Rb2ScSe4Y [P2/m, no. 10] (+2.4% strain applied along the [001] axis) was studied in DD-r2SCANH, where its calculated band gap Eg equals 3.07 eV.
Within DFT-HSE06, ordered Mg0.5Zn0.5Te [P-4m2, no. 115] (biaxial ε∥ = -2.25%, (001) plane) is found to have a calculated band gap Eg of 2.64 eV.
Within DFT-r2SCAN, IrLaOSi [P4/nmm, no. 129] is found to have an atomic volume of 16.5 Å³ per atom.
Ga2BiSbO8 [Immm] was studied in DFT-PBEsol, where its bulk elastic modulus equals 180 GPa.
Within DFT-r2SCAN, Cs2Se4TlV [I-42m, no. 121] (-2.25% strain applied along the [110] axis) is found to have an energy relative to the unstrained structure of 0.162 meV atom⁻¹ and a uniaxial stress (tension positive) of -0.064 GPa.
AsHfP2Ta2 [Amm2, no. 38] was studied in DFT-r2SCAN, where its ρ_calc equals 10.96 g/cm³, its mean nearest-neighbour distance equals 2.577 Å, its unit cell dimension a equals 3.381 Å, its cell parameter along the b axis equals 10.30 Å, its c equals 5.894 Å and its mean bond length between the Hf site and its 6 nearest neighbours equals 2.640 Å.
Within vdW-DF-C09, GeSe2 [P42/mnm, no. 136] is found to have a DOS near EF (about ±0.2 eV) of 0.555 states/eV per atom.
Within DFT-PBEsol, thortveitite-type In2O7Si2 is found to have a G_VRH of 62.95 GPa, a polycrystalline Young's modulus (Hill) of 167.2 GPa, a Hill-averaged Poisson ratio of 0.328, a longitudinal wave velocity of the polycrystalline aggregate of 7.005 km s⁻¹, a transverse wave speed cT in a polycrystalline solid of 3.543 km s⁻¹ and a Debye temperature derived from elastic moduli of 516.9 K.
Within DFT-PBEsol, Ti3C2N [I4/mmm] is found to have an electron-phonon resistivity at 300 K of 13.9 uOhm cm.
Within DFT-HSE06, Si3C [P3m1] (at 6 GPa) is found to have an atomic volume of 14.0 Å³ per atom.
Ca3O4Zn [Cmmm, no. 65] was studied in rigid-ion Morse (force field), where its lowest zone-centre optic mode frequency (negative when imaginary) equals -75.55 cm^-1.
TiPtGe [P-6m2] was studied in DFT-r2SCAN, where its formation enthalpy equals -0.80 eV per atom.
HfZrTa4 [F-43m] was studied in DFT (LDA) (remark: doubtful: it includes the strain energy of another functional's geometry), where its formation enthalpy equals 0.11 eV per atom.
Within SevenNet-l3i5 (machine-learned potential), AlF6Ta [Fm-3m, no. 225] is found to have a C11 of 4.55 GPa, a C12 of 15.92 GPa and a C44 of 0.36 GPa.
ordered GaP0.25As0.5Sb0.25 [Pmm2, no. 25] was studied in DFT-r2SCAN, where its formation enthalpy equals -0.39 eV per atom.
Within DFT-r2SCAN, C2SSbZr4 [P-6m2, no. 187] is found to have an electron-phonon resistivity at 300 K of 33.7 uOhm cm.